{"formula": "PdAuCu3", "sg": "C2/c", "xc": "r2SCAN+rVV10", "volume per atom [A^3/atom]": 13.2}
{"formula": "CuInSTe", "sg": "R3m", "xc": "PBEsol+SOC", "remark": "doubtful: it includes the strain energy of another functional's geometry", "ΔE_f [eV per atom]": -0.28}
{"formula": "tetragonal Ru2V2Ti2ZrHf", "sg": "P-4m2", "xc": "DFT (r2SCAN)", "net spin moment [Bohr magnetons per atom]": 0.00}
{"formula": "monoclinic CdPb3SeTe3", "sg": "Cm", "case": "at 4 GPa", "xc": "LAK", "theoretical minimum direct band gap [eV]": 1.361}